DFT results

C<sub>3</sub>HfNZr<sub>3</sub> in R3m by r2SCAN => wavelength at the reflectance minimum 660 nm, reflectance R(λ<sub>dip</sub>) 28 %